First-principles data

HfWTi2C4 (R3m, no. 160), cell parameters taken from TaWTi2C4 | r²SCAN | average nearest-neighbor distance: 2.172 Å | ⟨d_NN⟩ (Hf site, 6-fold coordination): 2.247 Å
W2IrNi (P4/mmm, no. 123), cell parameters taken from W2IrRh | r²SCAN | average nearest-neighbor distance: 2.727 Å | ⟨d_NN⟩ (Ni site, 12-fold coordination): 2.730 Å
Hg2CdSTe2 (Cm, no. 8), cell parameters taken from Hg2ZnSTe2 | r²SCAN | average nearest-neighbor distance: 2.590 Å | mean distance between the Cd site and its first-shell neighbors: 2.480 Å
Sr2Sc2O5 (C2/m, no. 12), cell parameters taken from Ba2Sc2O5 | r²SCAN | average nearest-neighbor distance: 2.138 Å | ⟨d_NN⟩ (Sr site, 7-fold coordination): 2.794 Å